Computed values

Calculations on the (001) surface of In [Im-3m] (5.7 Å film) with DFT-PBE yield a specific surface energy of 0.4 J m⁻². In the lab, In (I4/mmm) shows a mean surface energy of 0.63 J/m² (generally measured just below melting point). With SevenNet-l3i5 (machine-learned potential), we obtain for the (110) tetragonal IrRu surface [P4/mmm] (film 7.7 angstroms in thickness) a specific surface energy of 2.7 J m⁻². With SevenNet-l3i5 (machine-learned potential), we obtain for the (001) orthorhombic NiCoSi surface [Pnma] (film 10.5 angstroms in thickness) a specific surface energy of 2.2 J m⁻². With DFT-PBEsol, we obtain for the (010) orthorhombic LiC surface [Immm] (film 4.8 angstroms in thickness) a specific surface energy of 0.9 J m⁻². With SevenNet-0 (machine-learned potential), we obtain for the (110) surface of VNbO4 [I41md] (4.7 Å film) a specific surface energy of 0.8 J m⁻². Calculations on the (101) anti-ThCr2Si2-type BiCe2O2 surface (film 3.9 angstroms in thickness) with MACE-MPA-0 (machine-learned potential) yield a specific surface energy of 0.6 J m⁻². Calculations on the (110) tetragonal WNi surface [P4/mmm] (film 7.5 angstroms in thickness) with DFT-PBEsol yield a specific surface energy of 3.0 J m⁻². With DFT-PBE, we obtain for the (110) facet of manganosite (MnO) (film 7.9 angstroms in thickness) (remark: not the ground state) a specific surface energy of 1.1 J m⁻². With DFT-PBEsol, we obtain for the (001) monoclinic Ru2GeSi surface [P21] (film 14.3 angstroms in thickness) a specific surface energy of 2.5 J m⁻². With DFT-PBEsol, we obtain for the (010) orthorhombic RuNiCo surface [Imm2] (film 5.3 angstroms in thickness) a specific surface energy of 3.2 J m⁻². Calculations on the (10-10) AlN surface (film 5.4 angstroms in thickness) with PET-MAD-S 1.6 (machine-learned potential) yield a specific surface energy of 2.2 J m⁻². Calculations on the (001) surface of Fe2Mn [I4/mmm] (5.3 Å film) with DFT-r2SCAN (remark: doubtful: it includes the strain energy of another functional's geometry) yield a specific surface energy of 2.0 J m⁻². With DFT-PBEsol, we obtain for the (100) monoclinic Ti3Zr2HfN6 surface [C2/m] (film 14.0 angstroms in thickness) a specific surface energy of 2.8 J m⁻². Calculations on the (100) tetragonal Ag3Mg surface [I4/mmm] (film 4.1 angstroms in thickness) with DFT-PBEsol yield a specific surface energy of 1.1 J m⁻². Calculations on the (10-10) w-BN surface [P63mc] (film 11.0 angstroms in thickness) with DFT-PBEsol yield a specific surface energy of 2.3 J m⁻². Calculations on the (110) cubic RbCs surface [Pm-3m] (film 8.1 angstroms in thickness) with DFT (LDA) yield a specific surface energy of 0.2 J m⁻². With DFT-PBE, we obtain for the (110) cubic NbC surface [F-43m] (film 8.5 angstroms in thickness) (remark: doubtful: it includes the strain energy of another functional's geometry) a specific surface energy of 2.0 J m⁻². Experimentally, NbC (Fm-3m) has a mean surface energy of 2.35 J/m². With vdW-DF-C09, we obtain for the (010) monoclinic AlIn4Sb5 surface [Cm] (film 9.1 angstroms in thickness) (remark: doubtful: it includes the strain energy of another functional's geometry) a specific surface energy of 0.6 J m⁻². With DFT-r2SCAN, we obtain for the (11-20) surface of GaAl4Sb5 [R3m] (6.5 Å film) a specific surface energy of 0.7 J m⁻². With DFT-PBEsol, we obtain for the (010) monoclinic BiPb surface [P21/m] (film 9.0 angstroms in thickness) a specific surface energy of 0.4 J m⁻². Calculations on the (110) rock-salt LiI surface (film 6.3 angstroms in thickness) with PET-MAD-S 1.6+D3(BJ) (machine-learned potential) yield a specific surface energy of 0.4 J m⁻². Calculations on the (11-20) rhombohedral SnCSi6 surface [R3m] (film 7.5 angstroms in thickness) with r²SCAN+rVV10 (remark: doubtful: it includes the strain energy of another functional's geometry) yield a specific surface energy of 1.2 J m⁻². Calculations on the (110) zinc-blende BiIn surface (film 11.8 angstroms in thickness) with revPBE (remark: doubtful: it includes the strain energy of another functional's geometry) yield a specific surface energy of 0.2 J m⁻². Calculations on the (001) surface of Hf2TiN3 [Immm] (9.4 Å film) with rev-vdW-DF2 (remark: doubtful: it includes the strain energy of another functional's geometry) yield a specific surface energy of 3.2 J m⁻².